At the DFT-r2SCAN level, KScS4 (P4/nbm) shows a distance to the next valence band of 0.96 eV. According to DFT-r2SCAN, isokite (CaMgPO4F) has a distance to the next valence band of 0.00 eV. According to DFT-r2SCAN, NaClF2 (P63/mmc, no. 194) has a distance to the next valence band of 0.00 eV. At the r2SCAN+rVV10 level, Bi2SeS2 (R-3m, no. 166) shows a distance to the next valence band of 0.43 eV. According to r2SCAN+rVV10, Cs2LiPaSe4 (P2/m) has a distance to the next valence band of 0.21 eV. At the DFT-r2SCAN level, CdH2Se2O8 (P21/c) shows a distance to the next valence band of 0.00 eV. According to DFT-r2SCAN, Ba2BiV2O11P (P21/c, no. 14) has a distance to the next valence band of 0.00 eV. At the r2SCAN+rVV10 level, C4H2Ag2O4 (P21/c, no. 14) shows a distance to the next valence band of 0.00 eV. At the DFT-r2SCAN level, Sc3O7P (R3m, no. 160) shows a distance to the next valence band of 0.00 eV. At the DFT-r2SCAN level, Hg2TlCs2F7 (I4/mmm, no. 139) shows a distance to the next valence band of 0.00 eV. According to r2SCAN+rVV10, ThAgKS3 (Cmcm, no. 63) has a distance to the next valence band of 0.00 eV. According to r2SCAN+rVV10, ordered Sn0.5Si0.5Se2 (P-42c, no. 112) has a distance to the next valence band of 0.27 eV. According to DFT-r2SCAN, HfYF7 (P21, no. 4) has a distance to the next valence band of 0.00 eV. At the r2SCAN+rVV10 level, PtBa3S2 (Immm, no. 71) shows a distance to the next valence band of 0.15 eV. At the r2SCAN+rVV10 level, PmK3Cl6 (P21/c, no. 14) shows a distance to the next valence band of 0.00 eV. At the r2SCAN+rVV10 level, C12H12ClNO3 (P-1, no. 2) shows a distance to the next valence band of 0.11 eV. According to DFT-r2SCAN, Ag2HgSiSeS3 (Cm) has a distance to the next valence band of 0.43 eV. At the DFT-r2SCAN level, HfZnMgO4 (Imma, no. 74) shows a distance to the next valence band of 0.00 eV. According to r2SCAN+rVV10, Ac2YCs3S6 (C2/m, no. 12) has a distance to the next valence band of 0.00 eV. According to r2SCAN+rVV10, Ca2Ba2SbAsO (I4mm, no. 107) has a distance to the next valence band of 0.00 eV. At the DFT-r2SCAN level, Ca7GeN6 (Pbcn, no. 60) shows a distance to the next valence band of 0.00 eV. According to r2SCAN+rVV10, Tl2GeCl4F2 (C2/m, no. 12) has a distance to the next valence band of 0.14 eV. According to r2SCAN+rVV10, NdCsTe2 (R-3m, no. 166) has a distance to the next valence band of 0.00 eV. According to r2SCAN+rVV10, Y4TeSe5 (C2/m) has a distance to the next valence band of 0.13 eV. At the r2SCAN+rVV10 level, MgCs2Cl4 (Pnma, no. 62) shows a distance to the next valence band of 0.00 eV. At the r2SCAN+rVV10 level, PdRb5O2I (P4/mmm, no. 123) shows a distance to the next valence band of 0.00 eV. According to DFT-r2SCAN, Ag2GeF6 (P21/c, no. 14) has a distance to the next valence band of 0.00 eV. At the DFT-r2SCAN level, Tl2BiNpO6 (Fm-3m) shows a distance to the next valence band of 0.69 eV. At the r2SCAN+rVV10 level, K2Cs2OCl2 (I4/mmm, no. 139) shows a distance to the next valence band of 0.00 eV. According to DFT-r2SCAN, TiPdSr2O6 (P21/c, no. 14) has a distance to the next valence band of 0.00 eV. At the r2SCAN+rVV10 level, CsCl-type RbBr shows a distance to the next valence band of 0.72 eV. According to DFT-r2SCAN, Be2KRb3F8 (P-3m1, no. 164) has a distance to the next valence band of 0.00 eV.